When Sb substituting for As in LaAsO4 (I41/a) (1 in 10) is calculated with LDA (remark: doubtful: it includes the strain energy of another functional's geometry), the energy of substitution is 0.8 eV.
When hexagonal LiBeAs (P63mc, hexagonal) is calculated with r2SCAN, the directionally averaged hole effective mass (harmonic mean) is 0.231 mₑ.
When the (110) face of tetragonal Ti4RhPd (P4/mmm, tetragonal) (film 8.6 angstroms in thickness) is calculated with HSE06, the density of states within about 0.2 eV of the Fermi energy is 0.512 states/eV per atom.
When neutral O(i) in cubic Hf4O (Pm-3m, cubic) (40 atoms/cell) is calculated with HSE06, the density of states within about 0.4 eV of the Fermi energy is 0.460 states/eV per atom.
We ran PBEsol+DMFT on a film, in (111) orientation, of CoPt3 (approximately 11 Å thick, with Zn on the outermost Co sites) and found that its largest lasting magnetic moment of any d shell in the paramagnetic regime is 1.704 Bohr magnetons and its largest instantaneous d-shell magnetic moment is 1.940 Bohr magnetons.
When In(Ag) in tetragonal AgCu6 (I4/mmm, tetragonal) (sublattice concentration 1/5) is calculated with r2SCAN, the a-axis length is 2.654 Å, the c lattice constant is 24.70 Å, the mean distance between the dopant and its 12 nearest neighbours is 2.740 Å and the volumetric strain based on volume per atom is 0.857 %.
We ran r2SCAN+SOC on the (11-20) face of rhombohedral YSc2Pd4Zn (R-3m, rhombohedral) (film 4.6 angstroms in thickness) and found that its workfunction is 3.4 eV.
When Cd(Cu) in hexagonal AgCuO2 (P63/mmc, hexagonal) (sublattice concentration 1/8) is calculated with HISS, the density of states within about 0.4 eV of the Fermi energy is 0.056 states/eV per atom, the spin polarization near the Fermi level is -81.72 %, the M_tot per cell is 15 Bohr magnetons and the highest spin moment of any atom is 1.114 Bohr magnetons.
We ran r2SCAN on monoclinic FrAg2CuTeS (Cm, monoclinic) and found that its directionally averaged hole effective mass (harmonic mean) is 0.624 mₑ and its ΔE_mix vs. C2/m FrAg2CuTe2 and C2/m FrAg2CuS2 is 4.479 meV per atom.
We ran PBEsol on the (100) face of tetragonal MnPd2Ga (I4/mmm, tetragonal) (film 5.9 angstroms in thickness) and found that its magnetic moment per atom is 1.1 μB per atom.
We ran PBEsol on the (100) face of tetragonal Cs2PbCl2Br2 (I4/mmm, tetragonal) (film 11.2 angstroms in thickness) and found that its surface formation energy is 0.1 J/m^2.
When zinc-blende barium sulfide is calculated with r2SCAN, the Voigt–Reuss–Hill shear modulus is 3.64 GPa, the modulus of elasticity (Hill average) is 10.48 GPa, the elastic stiffness coefficient c11 is 30.60 GPa, the elastic stiffness coefficient c12 is 28.28 GPa, the elastic stiffness coefficient c44 is 7.43 GPa and the Hill-averaged Poisson ratio is 0.440.
We ran SG4 on Hf substituting for Ti (site 2 of 4) in Ti9NbZn2 (P4/mmm) (1 in 18) (remark: doubtful: it includes the strain energy of another functional's geometry) and found that its energy of substitution is 0.2 eV.
We ran HSE06 on a film, in (001) orientation, of Ni4ZnO5 (slab thickness ca. 7 Å, Miller indices {110} in the underlying cubic lattice, Co substitution at the outermost Ni positions) and found that its magnetic moment per atom is 1.0 μB per atom.
We ran Stillinger-Weber (force field) on trigonal ordered ZnSe0.5Te0.5 (P3m1, trigonal) and found that its average volume per atom is 26 Å³/atom.
When ZrNbSn2Se8 (Pm) is calculated with BEEF-vdW (remark: doubtful: it includes the strain energy of another functional's geometry), the formation enthalpy is -0.6 eV atom⁻¹.
When Ni2B (I4/mcm) is calculated with HSE03, the density of states within about 0.4 eV of the Fermi energy is 0.408 states/eV per atom.
When neutral V(Cd) in ilmenite cadmium metastannate (pure-element reservoirs, 40-atom supercell) is calculated with r2SCAN, the E_form is 6.6 eV.
When As substituting for Sb in NiSbS (P213) (1 in 8) is calculated with r2SCAN, the density of states within about 0.4 eV of the Fermi energy is 0.458 states/eV per atom.
We ran r2SCAN on the (110) face of tetragonal VPt (P4/mmm, tetragonal) (film 9.4 angstroms in thickness) and found that its surface formation energy is 2.9 J/m^2.
When a neutral Rb vacancy in RbMg4Sb3 (R-3m) (32-atom cell) is calculated with LDA, the calculated largest eigenvalue gap in the neighborhood of the Fermi level is 0.654 eV and the calculated gap between the highest occupied and lowest unoccupied levels is 0.000 eV.
When the (0001) surface of V4Mo (R-3m) (8.7 Å film) is calculated with HSE06, the density of states within about 0.2 eV of the Fermi energy is 0.763 states/eV per atom.
We ran HSE06 on the (001) face of CrB-type manganese monoboride (film 8.8 angstroms in thickness) and found that its calculated band gap Eg is 0.0 eV. In the lab, bulk MnB (Pnma) shows a band gap of 0 eV (a metal, no gap).
When neutral S(Se) (site 1 of 7) in triclinic ordered In0.5Ga0.5S0.125Se0.875 (P1, triclinic) (pure-element reservoirs, 32-atom supercell) is calculated with vdW-DF3-opt2 (remark: doubtful: it includes the strain energy of another functional's geometry), the E_form is -0.2 eV.
When the (010) face of orthorhombic Pt6Cu5Al (Cmmm, orthorhombic) (film 17.6 angstroms in thickness) is calculated with MVS, the density of states within about 0.2 eV of the Fermi energy is 0.412 states/eV per atom.
When the (001) face of monoclinic AgAl (P21/m, monoclinic) (film 19.9 angstroms in thickness) is calculated with HSEsol (remark: doubtful), the workfunction is 4.5 eV.
We ran HSE06 on monoclinic Y2Fe2CSi2 (C2/m, monoclinic) and found that its density of states within about 0.4 eV of the Fermi energy is 0.306 states/eV per atom.
When a neutral Ba vacancy (site 3 of 3) in Ba4SeTe3 (Pmmm) (32-atom cell) is calculated with LDA (remark: doubtful), the M_tot per cell is 0.015 Bohr magnetons.
When a (001) film of Y5InTe4 (about 9 Å thick (on the ordered crystal's own axes), with Al for the outermost In) is calculated with r2SCAN, the workfunction is 3.1 eV.
We ran LDA on orthorhombic ZrMnZn2Cu2 (Imm2, orthorhombic) and found that its density of states within about 0.4 eV of the Fermi energy is 0.766 states/eV per atom, its spin polarization near the Fermi level is -65.57 %, its Voigt–Reuss–Hill shear modulus is 72.71 GPa, its modulus of elasticity (Hill average) is 187.8 GPa, its highest Γ-point phonon frequency of the simulation cell is 349.6 cm-1 and its highest spin moment of any atom is 3.027 Bohr magnetons.
We ran HSE06 on N(O) (3-fold site) in monoclinic AgPd2AuO4 (P2/m, monoclinic) (sublattice concentration 1/12) and found that its calculated largest eigenvalue gap in the neighborhood of the Fermi level is 0.311 eV and its calculated gap between the highest occupied and lowest unoccupied levels is 0.000 eV.
We ran r2SCAN on trigonal BaMgAg2In2 (P-3m1, trigonal) and found that its a-axis length is 4.770 Å and its c lattice constant is 8.107 Å.